DFT results

We ran LAK with a full core hole on r2SCAN geometries on an O atom (neighbours Ga at 1.82 Å (which has 4 O), Ga at 1.84 Å (4 O), Zn at 2.05 Å (6 O); 2.88 Å from the defect) at an O vacancy (charge 0; the missing O was bonded to 2 Ga and 1 Zn; nearest metals Ga at 1.1 Å, Zn at 2.1 Å, Ga at 2.8 Å, Ga at 3.0 Å and Ga at 3.2 Å) in InGaZnO₄ with an amorphous structure (spectral broadening 1 eV, measured ZnO peak used as the energy calibration standard) (remark: such values missed their lab check; a learned potential made the glass) and found that its O K-edge absorption threshold (taken at a cross-section of 0.25 Mb) is 532.20 eV, its center of mass of the O K-edge XAS spectrum between 528 and 548 eV is 538.67 eV, its O K-edge XAS peak position (1st of 4 peaks) is 533.7 eV, its energy of the 2nd of 4 peaks in the O K-edge XANES is 535.7 eV, its O K-edge XAS peak energy E_peak (3rd of 4) is 537.1 eV and its 4th peak energy in O K-XANES (of 4 peaks) is 540.5 eV.
We ran ωB97M-V//ωB97X-D3(BJ) on gaseous FeCl(CO)3⁺ (quintet, cation of: tricarbonylchloroiron) and found that its spin-state splitting E_triplet − E_quintet (no ZPE) is 0.49 eV.
When the reaction SiHCl(g) → SiHCl* (addition to dangling bonds; the Si atom bridges the two sites) at two neighbouring atoms of a step's edge (bare Si and bare Si) on otherwise H-passivated 4H-SiC(000-1) surface with bilayer-high steps (A = 2.62 nm² per surface cell) is calculated with r2SCAN+rVV10 (remark: a structure isn't fully relaxed; its electronic state is in doubt; one of the step's bonds has already formed), the ΔE_ZPE of adsorption, prior to reaction is 0.10 eV.
We ran transition-state theory on optB88-vdW//r2SCAN+rVV10 on MoCl5 adsorbed on a full inhibitor layer of (dimethylamino)trimethylsilane (bound by SiMe3(NMe2) + H* → SiC3H9* + C2H7N; 2.8 per nm²), less one molecule per cell, on amorphous SiO₂ with 4.1 OH/nm² (A = 1.45 nm² per cell) (remark: not checked against measurements; one patch of a glass that a learned potential made; the slab has a lower form; with estimated vibrations) and found that its E_a(molecular desorption, 400 °C) in the Arrhenius rate law is 0.71 eV, its log10 of the rate constant for non-dissociative desorption in s⁻¹ at 250 °C is 9.6, its log10 of the rate constant for non-dissociative desorption in s⁻¹ at 400 °C is 11.2 and its log10 of the rate constant for non-dissociative desorption in s⁻¹ at 550 °C is 12.2.
We ran rev-vdW-DF2 on one B atom in W(110) (substitutional site, top surface layer) (remark: this method missed its lab check on pure metals) and found that its E_form(B_W) with respect to BH₃(g) − 3/2 H₂(g) and solid W is -0.12 eV and its seg. energy (ref. like site at depth 4.4 Å, negative favors this site) is -1.58 eV.
We ran HSE06 on the O–Zn complex (O_P–Zn_Ga) in zinc-blende GaP (overall spin moment 0 μB when the defect charge is 0, 1 μB when it is -1) (remark: one charge is never the lowest (negative U); such values missed their lab check) and found that its lattice relaxation energy in charge state 0, starting from the relaxed structure of charge state -1 is 0.71 eV and its lattice relaxation energy in charge state -1, starting from the relaxed structure of charge state 0 is 0.13 eV.
When (111) cleavage of RuAl [Pm-3m, No. 221] (cleaved between atomic layers 0.86 Å apart, one surface Ru-terminated and the other Al-terminated) is calculated with r²SCAN (remark: r2SCAN probably overstates the clean faces' magnetism), the max. atomic magnetic moment (rigid cleavage, fully separated) is 1.27 Bohr magnetons.
We ran ωB97M-V/SMD//B3LYP-D4 on the aqueous cleavage of the In-P bond of In(OH)2(H2O)-PH2 (a cluster model of InP) by acetic acid (3 further explicit waters, etchant at 1 mol/L, an alternative to the lowest path found, a path on which the metal first binds the new group) (remark: this method missed its lab check; the metal has fewer neighbors than in many solids, so may react far more easily than its film; the metal may hold too few waters; ωB97M-V's barriers on metals are below measured ones) and found that its maximum Gibbs energy rise from the reactants or any minimum to a later transition state at 25 °C is 105.7 kJ mol⁻¹.
When W on Ir's site in fcc Ir [Fm-3m] is calculated with GGA-PBEsol (remark: this method missed its lab check), the principal value of the isotropic elastic dipole tensor, P (positive = expansive) is 3.2 eV.
We ran r²SCAN on a (100)-oriented AuAl₂ surface [Fm-3m, No. 225] (fluorite-type structure, 18.0 Å slab, relaxed in the 1×1 cell, cut between atomic planes 1.50 Å apart, with Al outermost on one side and Au on the other) and found that its work function (on the side cut with Al outermost) is 4.33 eV and its work function (on the side cut with Au outermost) is 4.33 eV.
When the reaction SiMe2(nOct)(NMe2) → C12H28NSi* + H* (by C-H scission; SiMe2(nOct)(NMe2) = (dimethylamino)dimethyl(octyl)silane) on bare Mo(110) slab (A = 1.54 nm², P = 10 Pa) is calculated with transition-state theory on optB88-vdW//r2SCAN+rVV10 (remark: r2SCAN+rVV10 missed its lab check on sticking probabilities; assumes that the H is carried off; crowded by its periodic images), the log10 of the net rate per site in s⁻¹ at 150 °C, ignoring competing reactions is 4.2, the log10 of the net rate per site in s⁻¹ at 250 °C, ignoring competing reactions is 4.2, the log10 of the net rate per site in s⁻¹ at 350 °C, ignoring competing reactions is 4.2 and the log10 of the net rate per site in s⁻¹ at 450 °C, ignoring competing reactions is 4.1.
When initially clean Ge(100)-p(2×2) with buckled dimers after adsorption of 1.6 HBr molecules per nm² (surface area of 1.28 nm² per cell) is calculated with r2SCAN+rVV10, the mean Bader charge of added Br bonded to 1 Ge is -0.47 e and the mean Br-Ge bond length for added Br bonded to 1 Ge is 2.334 Å.
When a C atom (bonded to 3 H and Si; one of 3 alike) of intact adsorbed SiMe3(OMe) on amorphous Al2O3 with 7.2 OH per nm² (coverage 0.90 per nm²) is calculated with r2SCAN ΔSCF on r2SCAN+rVV10 geometries (remark: its lab check passed, but had no case like this; one small patch, and a learned potential made the glass; the surface is metastable, as it has a lower form), the C 1s core-electron binding energy (CEBE) from the adsorbate-free substrate's vacuum level on a scale anchored to one measured line is 289.86 eV.
When the first-order saddle point on the gas-phase potential energy surface for SiCl(CH₃)₃ + SiH₃NHSiH₃ → Si(CH₃)₃(N(SiH₃)₂) + HCl (singlet path; second reactant: a molecular model of an imide bridge; surface modeled: silicon nitride) is calculated with ωB97X-D3(BJ), the forming H–Cl bond length is 2.11 Å and the Mayer bond order of the incipient H···Cl bond is 0.12.
When the band of the bend of NH bonded to three Al (the lower in wavenumber of 2 such; one mode per cell) at the reacting site before the step N-H* + Hf(NEtMe)4 → N-Hf(NEtMe)3* + HNEtMe on AlN(10-10) with all Al on-top sites singly occupied by NH₂ and all N on-top sites by H (in-plane cell area of 0.9 nm²) is calculated with GGA-PBEsol (remark: not checked against measurements; rough, from few k-points), the infrared intensity per cell, sum of the two in-plane polarizations is 360 km/mol.
We ran rev-vdW-DF2 on the reaction Al(Me-amd)(CH3)* → Al(CH3)* + Me-amd* on Ru(0001) (Me-amd: N,N'-dimethylacetamidinate) (remark: this method puts whole depositions too far uphill) and found that its energy of reaction with all species adsorbed separately is 0.10 eV.